First-principles data

| Crystal | Space group | System | Method | Remark | Principal component of A(¹⁷O) with the smallest absolute value [MHz] | ¹⁷O HFC principal value Aii (second largest in magnitude) [MHz] | Oxygen-17 hyperfine interaction tensor eigenvalue farthest from zero [MHz] | Core spin-polarisation contribution to A_iso(¹⁷O) [MHz] |
|---|---|---|---|---|---|---|---|---|
| α-quartz SiO2 | P3_221 | point defect Ag_Si, charge +1, spin 1, about C1 symmetry, nucleus: O with 1 Si at 1.70 Å and 1 Ag at 2.23 Å, with the most spin | DFT-HSE06 | a lower, rearranged state exists; may be spin-contaminated | 33.2 | 40.3 | -161 | 57.8 |
| HfO2 | Pca21 | Zr on Hf's site next to a vacancy of O, charge +1, spin 1/2, on the O site with 3 Hf at a mean 2.10 Å, about C1 symmetry, nucleus: O with 4 Hf at 2.09 to 2.34 Å, 4.46 Å from the atom with the most spin | DFT-HSE06 | the electron may be partly the host's own | -8.86 | -8.97 | -21.0 | 2.71 |
| ordered Hf0.5Zr0.5O2 | Pc | point defect Mn_Hf, polar orthorhombic phase, Hf and Zr in alternate (001) planes, charge -1, spin 2, about C1 symmetry, nucleus: O with 1 Mn at 1.93 Å, 1 Hf at 2.14 Å and 1 Zr at 2.19 Å, 1.93 Å from the atom with the most spin | DFT-HSE06 | - | -0.58 | -2.29 | 5.65 | -0.46 |
| zircon-type HfSiO4 | - | point defect Mn_Hf, charge -1, spin 2, about C2v symmetry, nucleus: O with 1 Si at 1.61 Å, 1 Hf at 2.07 Å and 1 Mn at 2.22 Å, 2.22 Å from the atom with the most spin, mean of 2 alike | DFT-HSE06 | - | -6.34 | -6.99 | -12.5 | 1.13 |
| wurtzite ZnO | P6_3mc | point defect Ni_Zn, charge 0, spin 1, about Cs symmetry, nucleus: O with 3 Zn at 1.96 to 1.97 Å and 1 Ni at 1.99 Å, 1.99 Å from the atom with the most spin | DFT-HSE06 | rough, as it's sensitive to the k-mesh | 1.16 | -1.79 | -2.67 | 2.15 |
| monoclinic ZrO2 | P21/c | Nb on Zr's site next to interstitial O, charge -2, spin 1/2, about C1 symmetry, nucleus: O with 2 Zr at 2.03 to 2.13 Å and 1 Nb at 2.06 Å, 2.06 Å from the atom with the most spin | DFT-HSE06 | - | -5.29 | 7.07 | 7.41 | 1.69 |
| α-Al2O3 | R-3c | point defect Rh_Al, charge +2, spin 1, about C1 symmetry, nucleus: O with 3 Al at 1.91 to 2.08 Å and 1 Rh at 1.94 Å, 1.94 Å from the atom with the most spin | DFT-HSE06 | - | -2.22 | 5.93 | -10.8 | 4.71 |
| B1 MgO | - | point defect Nb_Mg, charge +1, spin 1, about D4h symmetry, nucleus: O with 6 Mg at 2.07 to 2.11 Å, 4.71 Å from the atom with the most spin, mean of 8 alike | DFT-HSE06 | - | -0.18 | -0.20 | -0.61 | 0.03 |